{"compound": "amorphous InGaZnO4 of low density (5.24 g/cm³)", "system": "Zn atom (neighbours O at 1.97, 1.98, 2.11 and 2.31 Å; H at 1.74 Å; nearest metal Ga at 2.78 Å; 1.74 Å from the defect) at an O vacancy holding one H (charge +1; as H on metal; the missing O was bonded to 1 In and 2 Zn; nearest metals Zn at 1.8 Å, In at 2.2 Å, Zn at 2.9 Å, Ga at 3.1 Å and Ga at 3.2 Å)", "method": "HSE06 ΔSCF on r2SCAN geometries", "remark": "not checked against measurements; a learned potential made the glass; without the cell's charged background, about 0.2 eV higher per unit of positive charge", "core-level Zn 2p binding-energy shift (relative to its element's mean in the defect-free film) [eV]": 0.28}